Computed values

[r²SCAN] Al1 Ga1 P2 (space group P3m1, no. 156), (112̄0) face, 7.7 Å film: mean distance to the nearest neighbour = 2.319 Å, distance between the film's outermost nuclei = 6.135 Å, shortest distance between two atoms = 2.291 Å
[PBE] Al3 In1 S3 Sc2 Te6, free-standing 2D crystal: mean distance to the nearest neighbour = 2.685 Å, height between the outermost atoms = 6.782 Å, lattice constant a = 6.698 Å, mean distance from In to its 6 nearest neighbours = 3.035 Å, mean distance from Sc to its 6 nearest neighbours = 2.895 Å
[r²SCAN] Ba1 Mo1 S4 (space group I4₁/a, no. 88), (0 0 1) face, 12.2 Å film: mean distance to the nearest neighbour = 2.355 Å, distance between the film's outermost nuclei = 10.73 Å, shortest distance between two atoms = 2.179 Å
[PBE] MoGeO4 (space group Cmmm), (010) surface, 10.1 Å film (remark: not the ground state): mean distance to the nearest neighbour = 1.905 Å, distance between the film's outermost nuclei = 9.419 Å, shortest distance between two atoms = 1.817 Å
[PBEsol] rutile VO₂ (space group P4₂/mnm, no. 136), (1 0 0) face, 4.5 Å film: mean distance to the nearest neighbour = 1.789 Å, distance between the film's outermost nuclei = 4.139 Å, shortest distance between two atoms = 1.786 Å
[PBE] Rb2O (space group R-3m), (10-11) surface, 14.6 Å film: mean distance to the nearest neighbour = 2.732 Å, distance between the film's outermost nuclei = 13.22 Å, shortest distance between two atoms = 2.668 Å
[PBEsol] As1 Ga4 P2 Sb1 (space group Cm, no. 8), (0 1 0) face, 6.0 Å film: mean distance to the nearest neighbour = 2.395 Å, distance between the film's outermost nuclei = 4.824 Å, shortest distance between two atoms = 2.317 Å
[rev-vdW-DF2] 2H graphite (C), free-standing 2D crystal, 2 layers: mean distance to the nearest neighbour = 1.423 Å, height between the outermost atoms = 3.368 Å, mean spacing of the layers = 3.367 Å
[r²SCAN] Cd5 S4 Se1 (space group Imm2, no. 44), (1 0 0) face, 8.3 Å film: mean distance to the nearest neighbour = 2.503 Å, distance between the film's outermost nuclei = 6.990 Å, shortest distance between two atoms = 2.472 Å
[PBE] CuPt-ordered InAlP2 (space group R3m), (11-20) surface, 6.1 Å film: mean distance to the nearest neighbour = 2.403 Å, distance between the film's outermost nuclei = 4.657 Å, shortest distance between two atoms = 2.340 Å
[PBEsol] As1 Nb1 (space group I4₁md, no. 109), (1 0 0) face, 6.9 Å film: mean distance to the nearest neighbour = 2.541 Å, distance between the film's outermost nuclei = 5.562 Å, shortest distance between two atoms = 2.466 Å
[PBE] marcasite CrSb₂, (0 1 0) face, 10.3 Å film (remark: not the ground state): mean distance to the nearest neighbour = 2.735 Å, distance between the film's outermost nuclei = 9.243 Å, shortest distance between two atoms = 2.692 Å